alpha-CsCl / PBE / density: 3.76 g cm⁻³ / E_compound − E_competing phases: 47 meV atom⁻¹ / E_coh: 3.03 eV atom⁻¹; vs experiment: density 3.988 g/cm³ (CsCl structure, 298 K, X-ray density, X-ray diffraction), cohesive energy 3.23 eV per atom
TaRuSi (space group Ima2, No. 46) / PBE / heat of formation: -0.6 eV atom⁻¹
K₂MgBeP₂ (space group Ibam, No. 72) / r2SCAN / total magnetic moment per atom: 0.0 μ_B/atom
Li₂NiCu₃Ge₂ (space group P4/nmm, No. 129) / r2SCAN / total magnetic moment per atom: 0.0 μ_B/atom
Rb₂WSe₄ (space group Pnma, No. 62) / HSEsol / calculated VBM–CBM gap: 2.0 eV
KLaSe₂ (space group R3̄m, No. 166) / DD-r2SCANH with spin-orbit coupling / calculated VBM–CBM gap: 3.5 eV
Bi2Te3 (space group P63/mmc), no spin / r2SCAN+rVV10 / density: 7.43 g cm⁻³ / E_coh: 2.77 eV atom⁻¹; vs experiment: Bi2Te3 (R-3m): cohesive energy 2.34 eV per atom (heats of formation); Bi2Te3 (tetradymite, R-3m): density 7.73 g/cm³
Pb₂CoTiO₆ (space group I4mm, No. 107) / r2SCAN+U (remark: the magnetic order is undecided) / maximum local magnetic moment: 2.79 μ_B / spontaneous magnetization: 0.00 T / absolute DOS spin polarization at E_F: 0.0 % / energy of the lowest non-ferromagnetic order relative to the ferromagnetic state: -3 meV per magnetic atom
BaCeAc3O7 (space group R3m) / r2SCAN / calculated VBM–CBM gap: 0.6 eV
YbClF (space group P4/nmm, No. 129) / PBE / density: 7.02 g cm⁻³ / E_compound − E_competing phases: -15 meV atom⁻¹ / E_coh: 4.42 eV atom⁻¹
Yb₄Sn₂O (space group I4/mmm, No. 139) / r2SCAN (remark: the magnetic order is undecided) / total magnetic moment per atom: 0.0 μ_B/atom
Ag₃CuF₆ (space group P1̄, No. 2) / r2SCAN+rVV10 / density: 6.41 g cm⁻³ / E_compound − E_competing phases: -12 meV atom⁻¹ / E_coh: 3.35 eV atom⁻¹